Calculated properties

DFT (r2SCAN) run on MgCoGa2, (010) film, about 7 Å thick (on the ordered crystal's own axes), with In for the outermost Ga finished: density of states within about 0.2 eV of the Fermi level = 0.611 states/eV per atom
DFT-PBEsol run on Pd3Ni7 (space group C2/m) finished: density of states within about 0.2 eV of the Fermi level = 1.640 states/eV per atom, spin polarisation near the Fermi level = -79.05 %, shear modulus (Hill average) = 91.67 GPa, Young's modulus (Hill average) = 241.1 GPa, largest spin moment on one atom = 0.749 μB, Poisson's ratio (Hill average) = 0.315